Simulation summary

DFT (PBEsol) predicts that Ti2Ir (No. 139) has a θ_D from the mean sound velocity of 422.1 K. DFT-LDA predicts that KRb3Cl4F4 (No. 38) (remark: doubtful: it includes the strain energy of another functional's geometry) has a formation energy of -2.05 eV/atom. PET-OMat-S (machine-learned potential) gives LaGeN2F (No. 63) (-0.8% uniaxial strain parallel to [100]) a strain energy of 0.380 meV per atom and a σ (uniaxial, tension positive) of -0.943 GPa. DFT (PBEsol) predicts that CO2 (No. 5) (ε_biax = -2% in the (001) plane) has a calculated minimum direct band gap of 7.848 eV. In experiments on unstrained NbIr3 (L12, Pm-3m), the density is 18.8 g/cm³. r2SCAN meta-GGA gives NbIr3 (Pm-3m) (+2.25% biaxial strain in the (001) plane) a crystal density of 18.26 g cm⁻³, a mean nearest-neighbour distance of 2.764 Å, a min. Ir–1NN distance of 2.764 Å, a d_max from Ir to its first coordination shell of 2.819 Å and an ε_⊥ (normal to the (001) plane) of -1.765 %. DFT (PBEsol) predicts that FeIrCu2 (No. 99) (remark: not the ground state; without LO-TO splitting) has a highest Γ-point phonon frequency of 294 cm^-1. optB88-vdW predicts that Y2SeS (No. 160) has a near-Fermi-level density of states (DOS, window half-width ≈ 0.2 eV) of 0.169 states/eV per atom. PBEsol0 gives KIrSe2 (No. 164) a bulk elastic modulus of 69 GPa. SevenNet-l3i5 (machine-learned potential) gives RbNa2As (No. 225) a bulk elastic modulus of 22 GPa. r2SCAN meta-GGA predicts that YIn3GaN5 (No. 160) (lattice fixed to that of ScIn3GaN5) (remark: without LO-TO splitting) has a highest Γ-point phonon frequency of 711 cm^-1. DFT-LDA gives K2Mg2AsSb (No. 99) a calculated E_gap of 0.77 eV. DFT (PBEsol) predicts that CaAgAs (P63mc) (on the lattice of CaAgSb) (remark: doubtful: the gap is so narrow that the bands may be crossed or inverted) has a calculated minimum direct band gap of 0.095 eV. BEEF-vdW gives In5GaAs3Bi3 (No. 156) (remark: doubtful: it includes the strain energy of another functional's geometry) a formation energy of -0.03 eV/atom. r2SCAN-L gives La2YC3O9F3 (No. 38) (remark: doubtful) an orientationally averaged effective hole mass (harmonic average) of 2.567 m0. r2SCAN meta-GGA gives CaHgI2 (No. 166) (ε_biax = +1.5% in the (11-20) plane) (remark: without LO-TO splitting) a highest Γ-point phonon frequency of 210 cm^-1. r2SCAN meta-GGA gives HfNiSi2 (No. 129) a phonon-limited in-plane resistivity ρ_ab at 300 K of 19.06 micro-ohm cm, a ρ_ph(300 K) along c of 34.96 micro-ohm cm, an electron-phonon coupling constant λ of 0.335 and an electron mean free path λ (300 K) of 6.537 nm.